First-principles data

Calculations on Ag2ZnPbO4 in I-4 with hybrid DFT (HSE06) yield a volume per atom of 16 Å³/atom.
Calculations on MgHfN2 in I41/amd with hybrid DFT (HSE06) yield a computed minimum direct band gap of 1.797 eV.
Calculations on TaCo2Ni in P4/mmm with DFT (PBEsol) yield a formation energy of -0.3 eV per atom.
Calculations on Rb2ZrClI3Br2 in Cm with r2SCAN+rVV10+SOC yield a volume per atom of 37 Å³/atom.
Calculations on lead diselenide in I4/mcm (at 1 gigapascals) with DFT (r2SCAN) yield a volume change of -1.879 %.
Calculations on CsCl-type CoSi in Pm-3m (+1% uniaxial strain along [001]) with DFT (PBEsol) yield a volume per atom of 10 Å³/atom.
With hybrid DFT (HSE06), we obtain for AlBiO4 in Cmcm a ρ of 6.909 g cm⁻³, a nearest-neighbor distance averaged over all atoms of 1.901 Å, a unit-cell parameter a of 5.356 Å, a unit cell dimension b of 9.133 Å, a lattice parameter c of 5.895 Å and a mean bond length between the Bi site and its 4 nearest neighbours of 2.003 Å.
Calculations on TiCu2Ge in P4/mmm with DFT (PBEsol) yield a Debye temperature derived from elastic moduli of 405.6 K.
Calculations on Nb2W3Mo4 in P-3m1 with HSE12s yield a density of states within about 0.2 eV of the Fermi energy of 0.319 states/eV per atom.
Calculations on YPd5Ga in P4/mmm (with the lattice vectors of YPd5Si) with DFT (PBEsol) yield a phonon resistivity ρ_ph perpendicular to c at T = 300 K of 9.350 μΩ cm, a ρ_ph(300 K) along c of 10.96 μΩ cm, an electron-phonon coupling constant λ of 0.147 and an electron mean free path at 300 K of 18.36 nm.
With DFT (PBEsol), we obtain for NaAgCdGeO4 in I-4 a lowest zone-center optical phonon frequency (negative if imaginary) of 38.69 cm^-1.
Calculations on PtNiSi4 in R-3m with PET-OMAD-S (machine-learned potential) (remark: without LO-TO splitting) yield a maximum zone-center phonon frequency (no LO-TO splitting) of 352 cm^-1.
Calculations on potassium azide in R-3m with rMS-RPBEl yield a m_e* of 1.16 m₀.
Calculations on YBiO2I2 in P4mm (+3% biaxial strain in the (001) plane) with rVV10 yield a lowest zone-center optical phonon frequency (negative if imaginary) of 30.81 cm^-1.
With DFT (r2SCAN), we obtain for MgLa2Y in P4/mmm a density of states within about 0.2 eV of the Fermi energy of 1.260 states/eV per atom and a mean magnitude of the group velocity on the Fermi surface of 2.850 10⁵ m/s.
Calculations on AgSc2AsSe2 in I-4m2 ([100] axis strained uniaxially by +3%) with DFT (PBEsol) yield a strain energy per atom of 1.576 meV atom⁻¹ and a uniaxial normal stress (compression negative) of 0.601 GPa.